Relaxed structures from a DFT study of the aqueous equilibrium [TeO(C6H4O2)(OH)3]⁻ ⇌ [TeO2(C6H4O2)(OH)2]²⁻ + H⁺; ligand, in any protonation state: catecholate

They can include metastable forms and fragments. Learned potentials proposed many of the starting structures.

A dissolved species (6 C, 6 H, 6 O and 1 Te atoms, charge -2, singlet), relaxed in B3LYP-D4 in a continuum of water:
19
pbc="F F F"
Te 0.059 2.272 -0.945
O 0.96 1.037 0.514
C 0.447 -0.208 0.559
C 0.927 -1.198 1.419
C 0.343 -2.473 1.41
C -0.715 -2.758 0.542
C -1.202 -1.77 -0.327
C -0.627 -0.497 -0.322
O -1.047 0.497 -1.129
H 1.756 -0.961 2.091
H 0.722 -3.244 2.086
H -1.169 -3.752 0.534
H -2.027 -1.977 -1.013
O -1.226 2.775 0.549
O -1.066 3.045 -2.214
O 1.248 1.324 -2.304
O 1.333 3.578 -0.546
H -0.821 2.524 1.397
H 2.104 1.787 -2.301

A dissolved species (6 C, 8 H, 7 O and 1 Te atoms, charge -2, singlet), relaxed in B3LYP-D4 in a continuum of water:
22
pbc="F F F"
Te -1.017 -1.926 0.536
O 0.71 -1.018 -0.242
C 0.844 0.327 -0.352
C 1.687 1.026 0.524
C 1.91 2.398 0.37
C 1.274 3.088 -0.667
C 0.414 2.409 -1.535
C 0.18 1.035 -1.388
O -0.654 0.405 -2.253
H 2.178 0.463 1.321
H 2.58 2.922 1.057
H 1.441 4.16 -0.8
H -0.098 2.939 -2.343
O -0.126 -2.338 2.139
O -0.32 -3.607 -0.367
O -1.903 -1.493 -1.075
O -2.705 -2.87 1.126
O -1.675 -0.152 1.286
H -1.111 -0.401 -1.807
H 0.21 -4.091 0.288
H -2.539 -3.228 2.015
H -1.281 -0.048 2.169

A dissolved species (6 C, 6 H, 6 O and 1 Te atoms, charge -2, singlet), relaxed in B3LYP-D4 in a continuum of water:
19
pbc="F F F"
Te -0.338 -0.279 2.609
O -0.951 0.798 0.887
C -0.525 0.476 -0.359
C -1.383 -0.181 -1.255
C -0.996 -0.434 -2.574
C 0.271 -0.035 -3.012
C 1.147 0.599 -2.126
C 0.771 0.851 -0.8
O 1.643 1.484 0.03
H -2.373 -0.474 -0.895
H -1.685 -0.937 -3.257
H 0.585 -0.223 -4.042
H 2.145 0.907 -2.449
O -0.668 -1.903 1.772
O -1.649 0.658 3.522
O 0.191 -1.159 4.367
O 1.373 0.455 2.394
H 1.51 1.164 0.983
H 0.931 -1.768 4.203

A dissolved species (6 C, 6 H, 6 O and 1 Te atoms, charge -2, singlet), relaxed in B3LYP-D4 in a continuum of water:
19
pbc="F F F"
Te 0.126 2.226 -0.893
O 1.035 0.992 0.541
C 0.51 -0.247 0.603
C 0.968 -1.222 1.492
C 0.373 -2.493 1.499
C -0.674 -2.786 0.62
C -1.139 -1.812 -0.276
C -0.552 -0.545 -0.289
O -0.948 0.437 -1.122
H 1.787 -0.978 2.173
H 0.735 -3.252 2.197
H -1.136 -3.776 0.626
H -1.956 -2.026 -0.969
O -1.11 2.628 0.677
O -1.008 3.01 -2.153
O 1.335 1.325 -2.263
O 1.374 3.55 -0.474
H -1.871 3.113 0.315
H 2.151 1.852 -2.304

A dissolved species with 12 outer waters (6 C, 30 H, 18 O and 1 Te atoms, charge -2, singlet), relaxed in B3LYP-D4 in a continuum of water:
55
pbc="F F F"
Te -0.353 -0.567 -0.401
O 0.905 -1.881 0.613
C 0.421 -3.142 0.635
C 1.084 -4.194 1.269
C 0.524 -5.48 1.251
C -0.693 -5.711 0.603
C -1.366 -4.658 -0.035
C -0.812 -3.377 -0.021
O -1.413 -2.321 -0.618
H 2.034 -3.998 1.772
H 1.046 -6.301 1.748
H -1.128 -6.713 0.589
H -2.317 -4.821 -0.546
O -1.338 -0.416 1.345
O -1.691 0.347 -1.354
O 0.595 -1.175 -2.065
O 0.867 0.815 -0.033
H -0.824 0.121 2.009
H 1.488 -0.749 -2.133
O 2.465 0.693 3.608
H 2.872 1.272 4.27
H 2.804 1.019 2.733
O 1.726 2.387 -1.98
H 1.344 1.785 -1.277
H 2.061 3.143 -1.461
O -3.832 0.629 1.571
H -2.935 0.207 1.524
H -4.134 0.501 2.482
O -4.274 -0.427 -1.063
H -4.398 -0.147 -0.137
H -3.318 -0.211 -1.219
O -0.807 2.121 -3.212
H 0.08 2.375 -2.881
H -1.135 1.49 -2.519
O -0.117 3.002 1.108
H 0.234 2.17 0.68
H -1.027 3.059 0.732
O -2.604 2.604 -0.09
H -3.156 2.19 0.601
H -2.243 1.815 -0.572
O -0.257 -0.299 -4.574
H -0.463 0.619 -4.291
H -0.004 -0.717 -3.72
O 2.287 4.068 0.296
H 2.495 4.971 0.578
H 1.368 3.89 0.612
O 3.052 0.036 -2.524
H 3.236 -0.082 -3.468
H 2.744 0.969 -2.437
O 3.192 1.446 1.096
H 2.381 1.057 0.676
H 3.076 2.404 0.933
O -0.235 1.198 3.243
H 0.718 1.011 3.421
H -0.222 1.971 2.634
